Compound & Space group & Method & Result \\
\hline
CdMgSeS & Pca2$_1$, #29 & r2SCAN & G 18 GPa; E-modulus 47 GPa \\
rhodium palladium boride RhPdB & Pmmn, #59 & r2SCAN+rVV10 & net spin moment 0.0 Bohr magnetons per atom \\